V4Al23 (P63/mmc); optB88-vdW//rev-vdW-DF2 (remark: not checked against measurements); harmonic-level free energy change on formation from the elements at 200 °C -0.160 eV atom⁻¹; harmonic-level free energy change on formation from the elements at 300 °C -0.156 eV atom⁻¹; harmonic-level free energy change on formation from the elements at 400 °C -0.152 eV atom⁻¹
SiH2N(C(CH3)(NCH3))(CH3) adsorbed on Si-terminated IrSi(011) (axes b < a < c); optB88-vdW//rev-vdW-DF2 (remark: the same calculation in rev-vdW-DF2 missed its lab check); E_form using CH4, NH3, SiH4 and H2 gases as references 1.20 eV
gas-phase dissociation SiMe3F → SiMe3 + F; PBE0-D3(BJ)//ωB97X-D3(BJ) (remark: not checked against measurements); ΔE_diss(0 K) 6.61 eV
two-atom system of uncharged Mn and La in free space, ΔE = E_pair − ΣE_atom, lowest electronic state identified; scalar-relativistic r2SCAN (remark: not checked against measurements); pair potential V(r) at r = 0.7 Å 646.6 eV; pair potential V(r) at r = 0.8 Å 386.9 eV; pair potential V(r) at r = 0.9 Å 229.2 eV
α-cristobalite SiO2 (101) with silanol number αOH = 4.9 nm⁻² (single silanols), Ta atom (in Cl3HOTa; bonded to O and 3 Cl, and to 2 O of the surface) of the adsorbed product of the step O-TaCl4* + H2O → O-TaCl3(OH)* + HCl (earlier: TaCl5 binds at O-H and loses Cl as HCl), surface coverage 0.61 nm⁻²; PBEsol ΔSCF on r2SCAN+rVV10 geometries (remark: not checked against measurements; the product may have lower forms; less sure for a transition metal in a compound); Ta 4f7/2 core-level shift with respect to Ta bound to 5 Cl atoms in gaseous TaCl5 -0.67 eV
ferroelectric LiNbO3, Cu-for-Li substitution, each chemical potential set to the energy per atom of the pure element; HSE (remark: not checked against measurements); formation energy with the Fermi level at midgap 2.79 eV; q minimizing the formation energy E_f(q) at EF = Eg/2 above the VBM 1 e; defect formation energy at the valence band maximum (q = +4) -1.95 eV; defect formation energy at the valence band maximum (q = +3) -1.73 eV; defect formation energy at the valence band maximum (q = +2) -1.38 eV; defect formation energy at the valence band maximum (q = +1) 0.17 eV
BH2OC(CH3)(CHC(CH3)(O))* on Mo(110); detailed balance with unit sticking on rev-vdW-DF2 (remark: this method missed its lab check on binding energies); base-10 logarithm of the desorption rate constant in s⁻¹ at 200 °C -17.3; base-10 logarithm of the desorption rate constant in s⁻¹ at 300 °C -10.8; base-10 logarithm of the desorption rate constant in s⁻¹ at 400 °C -6.3
the gas-phase dissociative electron attachment e⁻ + SiOCl(OH) → SiO(OH) + Cl⁻; CCSD(T)//ωB97X-D3(BJ) (remark: not checked against measurements); 0 K thermochemical threshold energy 0.97 eV
gaseous GaI, name: gallium monoiodide; binary-encounter-Bethe (BEB) theory on Hartree-Fock orbitals with an ωB97M-V threshold (remark: not checked against measurements); peak electron-impact total ionization cross section (TICS) 9.06 Å²; electron energy E_max at peak ionization cross section 53 eV
HfO2 in the polar orthorhombic phase (space group Pca2_1, No. 29) with uncompensated V_O on 3.12% of O sites, epitaxial (001) film, +2% in-plane biaxial strain, Hf32O62 supercell, single domain, 1 = long axis, 3 = direction of P with fluorite as reference; r2SCAN+rVV10 (remark: not checked against measurements); elastic modulus C11 299 GPa; elastic modulus C22 378 GPa; elastic modulus C33 338 GPa; elastic modulus C23 107 GPa; elastic modulus C13 79 GPa; elastic modulus C12 95 GPa
H2O adsorbed on bare amorphous InGaZnO4, coverage 0.86 per nm², intact; ωB97M-V//r2SCAN+rVV10 (remark: not checked against measurements; one small patch, and a learned potential made the glass; at best metastable, as a reacted form is lower in r2SCAN+rVV10); E_slab+ads − E_slab − E_ads,free -1.38 eV
gaseous SnMe3(CH2Ph), name: (benzyl)trimethyltin; ωB97M-V//ωB97X-D3(BJ); cation energy change on optimisation from the neutral molecule's geometry -0.55 eV